Computed values

Formula, Space group, Theory, Mean distance from Cu to its 10 nearest neighbours [Å], Mean distance from Sb to its 10 nearest neighbours [Å]
monoclinic Pd₂Au₃CuSbSi₃, Pm, PBEsol, 2.666, 2.994